[DFT (PBEsol)] Cu3Al (P63/mmc): ΔHf = -0.2 eV/atom; vs lab value: Cu3Al (phase not stated): formation enthalpy -16.8 kcal/mol (298 K)
[r²SCAN+rVV10+SOC] CuAu3 (No. 25): ΔHf = 0.0 eV/atom; vs lab value: CuAu3 (phase not stated): formation enthalpy -16.1 kJ/mol (298 K)
[DFT (PBEsol)] Be2PbS3 (P-3m1): ΔHf = -0.5 eV/atom
[MACE-MPA-0 (machine-learned potential)] Tl2CaSiSe4 (No. 121): ΔHf = -0.8 eV/atom
[rMS-RPBEl] Sc4TiVPd6 (C2/m) (remark: doubtful: it includes the strain energy of another functional's geometry): ΔHf = -0.7 eV/atom
[DFT-LDA] Cs5ClI4 (No. 71) (remark: doubtful: it includes the strain energy of another functional's geometry): ΔHf = -1.9 eV/atom
[hybrid DFT (HSE06)] HgPtW (No. 129): ΔHf = -0.1 eV/atom
[PBEsol+D3(BJ)] BaAlInO4 (P63): ΔHf = -2.5 eV/atom
[r²SCAN+rVV10] La2ZnGa (Pmm2): ΔHf = -0.5 eV/atom
[DFT (r2SCAN)] LiC2S2 (No. 12): ΔHf = -0.2 eV/atom
[DFT (r2SCAN)] PbMg2GeP4 (No. 82): ΔHf = -0.3 eV/atom
[vdW-DF] V2TaSi6 (No. 21): ΔHf = -0.2 eV/atom
[DFT (PBEsol)] HgCd2ZnS4 (No. 111): ΔHf = -0.6 eV/atom
[DFT (PBEsol)] ZnLi2GeTe4 (No. 121): ΔHf = -0.4 eV/atom
[hybrid DFT (HSE06)] SnCuAu2 (No. 6) (remark: doubtful: it includes the strain energy of another functional's geometry): ΔHf = 0.0 eV/atom
[DFT (r2SCAN)] Zn2PtNiSr4N2 (No. 139): ΔHf = -0.5 eV/atom
[hybrid DFT (HSE06)] Pt2Co5Mn (No. 139) (remark: doubtful): ΔHf = -0.5 eV/atom
[WC] Sn2GaPtBa (No. 107): ΔHf = -0.7 eV/atom
[r²SCAN+D3(BJ)-ATM] Ba3P2Se8 (No. 166): ΔHf = -1.2 eV/atom
[DFT (r2SCAN)] CdMg2O3 (No. 71): ΔHf = -1.7 eV/atom
[DFT (r2SCAN)] Hf2Zr2CN3 (Pmmm): ΔHf = -1.7 eV/atom
[DFT (PBEsol)] AgBi4LaS8 (No. 160): ΔHf = -0.6 eV/atom
[r²SCAN+rVV10] Hg5SeTe4 (No. 82): ΔHf = -0.2 eV/atom
[hybrid DFT (HSE06)] In4Au2Ni (No. 166): ΔHf = -0.2 eV/atom
[hybrid DFT (HSE06)] Al2B2SbAs3 (No. 8): ΔHf = 0.0 eV/atom
[SCAN] InAg5Ge (No. 123) (remark: doubtful: it includes the strain energy of another functional's geometry): ΔHf = 0.1 eV/atom
[DFT (r2SCAN)] SrO3 (No. 41): ΔHf = -1.5 eV/atom
[PET-OMat-S (machine-learned potential)] Co4Y2SiGeAs2 (No. 38): ΔHf = -0.7 eV/atom
[RPA@r²SCAN] lanthanum sulfofluoride (No. 187): ΔHf = -3.3 eV/atom
[DFT (PBEsol)] Sn2CdZnO6 (No. 146): ΔHf = -1.5 eV/atom
[hybrid DFT (HSE06)] Lu2Li2STe3 (No. 5) (remark: doubtful: it includes the strain energy of another functional's geometry): ΔHf = -1.4 eV/atom
[SevenNet-l3i5 (machine-learned potential)] La3Sr3P3TeSe2 (No. 8): ΔHf = -1.7 eV/atom